We ran PBEsol on monoclinic Zr2VN3 in C2/m, no. 12 ((001) in-plane biaxial strain of +2%, no out-of-plane cell relaxation) and found that its mean NN distance is 2.146 Å, its minimum first-shell distance around N is 2.119 Å and its longest N–neighbour distance in the first coordination sphere is 2.352 Å.

We ran vdW-DF2 on monoclinic W2Mo2S7Se in Pm, no. 6 and found that its calculated minimum direct band gap is 1.468 eV.

We ran MACE-MPA-0 (machine-learned potential) on orthorhombic KScHf2O6 in Amm2, no. 38 and found that its V/N is 14.1 Å³ per atom.

When hexagonal TiMoTe4 in P-6m2, no. 187 (shear strain of +2.25% between the [1-100] and [11-20] directions) is calculated with rev-vdW-DF2, the electronic density of states near the Fermi level (within about 0.2 eV) is 0.344 states/eV per atom, the strain energy per atom is 1.218 meV/atom and the τ is 0.666 GPa.

When orthorhombic Co5Cu3 in Fmm2, no. 42 ((010) in-plane biaxial strain of -0.5%) is calculated with PBEsol, the V/N is 10.7 Å³ per atom.

When LaIrGe in I41md (on the lattice of LaAlGe) is calculated with r2SCAN, the mean NN distance is 2.732 Å and the mean bond length between the Ir site and its 3 nearest neighbours is 2.494 Å.

When cubic ReO3 in Pm-3m, no. 221 (10 GPa) is calculated with SCAN (remark: doubtful), the electronic density of states near the Fermi level (within about 0.2 eV) is 0.201 states/eV per atom.

When monoclinic YAlB2N4 in Pm, no. 6 is calculated with PET-OMat-S (machine-learned potential), the lowest optical-branch frequency at the BZ center (negative for an imaginary mode) is 67.79 cm-1.

When rhombohedral Sc2SeTe2 in R-3m, no. 166 is calculated with PBE+D3(BJ), the V/N is 25.9 Å³ per atom.

We ran HSE06@PBE on monoclinic ordered Rb0.5Li0.5F in C2/c, no. 15 (+2% uniaxial deformation along [100], cell otherwise fixed) and found that its calculated energy gap is 8.53 eV.

We ran PET-OMat-S (machine-learned potential) on tetragonal PtPdFe2 in P4mm, no. 99 and found that its formation energy per atom is -0.10 eV atom⁻¹.

We ran MACE-MPA-0 (machine-learned potential) on tetragonal CsLuTi2O6 in P4/mmm, no. 123 and found that its bulk elastic modulus is 179 GPa.

We ran PBE on tetragonal CrNi2Pb3 in I4_1/amd, no. 141 and found that its V/N is 20.6 Å³ per atom.

We ran PBE on Pb3ZrTi2O9 in Cmm2 (+2.4% uniaxial strain along [010]) and found that its calculated energy gap is 2.17 eV.

When ZnIn2Se4 in I-4 (-2% biaxial strain in the (001) plane) is calculated with PBEsol, the out-of-plane strain normal to (001) is 2.032 %.

We ran SCAN on B2 TaRu in Pm-3m, no. 221 and found that its formation energy per atom is -0.35 eV atom⁻¹.